Computed values

BiInAs2 [R3m, no. 160] | LDA | density of states N(E) averaged over approximately E$_F$ ± 0.4 eV: 0.482 states/eV per atom
CsCl-type MgY | PBEsol | density of states N(E) averaged over approximately E$_F$ ± 0.4 eV: 1.061 states/eV per atom
TaCo$_2$ intermetallic [Fd$\bar{3}$m] | HISS | density of states N(E) averaged over approximately E$_F$ ± 0.4 eV: 0.635 states/eV per atom | spin polarization P close to the Fermi level: 4.57 % | largest atomic spin magnetic moment: 1.783 μB
lutetium selenide LuSe$_2$ [P4/nmm] | WC | density of states N(E) averaged over approximately E$_F$ ± 0.4 eV: 0.151 states/eV per atom
Ti4GeBCP [P3m1], 1 + 1 superlattice | vdW-DF | density of states N(E) averaged over approximately E$_F$ ± 0.4 eV: 0.487 states/eV per atom
Mo$_2$AsP [Pmm2], superlattice period 1 + 1 | HSE06 | density of states N(E) averaged over approximately E$_F$ ± 0.4 eV: 0.332 states/eV per atom
IrRh$_2$Al$_3$ intermetallic [P4/mmm] | HSE06 | density of states N(E) averaged over approximately E$_F$ ± 0.4 eV: 0.197 states/eV per atom
LiYbAg2P2 [P-3m1] | PBEsol (remark: doubtful: the average over energy may be far from the value at the Fermi level itself, and can even change the other way) | density of states N(E) averaged over approximately E$_F$ ± 0.4 eV: 1.873 states/eV per atom
W$_2$IrPt intermetallic [Pmm2], superlattice period 3 + 3 | r²SCAN | density of states N(E) averaged over approximately E$_F$ ± 0.4 eV: 0.504 states/eV per atom
Co$_3$Ni$_3$Cu$_2$ intermetallic [Pmm2], superlattice period 1 + 1 | r²SCAN | density of states N(E) averaged over approximately E$_F$ ± 0.4 eV: 0.905 states/eV per atom | spin polarization P close to the Fermi level: -66.94 % | largest atomic spin magnetic moment: 1.953 μB
Ni$_2$TeSe$_3$S$_3$ [P31m], superlattice period 1 + 1 | HSE06 | density of states N(E) averaged over approximately E$_F$ ± 0.4 eV: 0.391 states/eV per atom
TiNb [P-6m2], 1 + 1 superlattice | r2SCAN+rVV10 | density of states N(E) averaged over approximately E$_F$ ± 0.4 eV: 1.275 states/eV per atom
Hf$_3$Ti$_3$Al$_2$ intermetallic [Pmm2], superlattice period 1 + 1 | rSCAN | density of states N(E) averaged over approximately E$_F$ ± 0.4 eV: 0.862 states/eV per atom
barium platinum gallium germanide BaPtGaGe$_2$ [I4mm] | r2SCAN+SOC | density of states N(E) averaged over approximately E$_F$ ± 0.4 eV: 0.329 states/eV per atom
Mg$_2$TiNb$_2$In intermetallic [Amm2], superlattice period 1 + 1 | PBEsol | density of states N(E) averaged over approximately E$_F$ ± 0.4 eV: 0.972 states/eV per atom
lanthanum aluminum iron oxide La$_2$AlFeO$_6$ [Fm$\bar{3}$m], superlattice period 1 + 1 | LDA | density of states N(E) averaged over approximately E$_F$ ± 0.4 eV: 0.352 states/eV per atom | spin polarization P close to the Fermi level: -89.77 % | largest atomic spin magnetic moment: 0.802 μB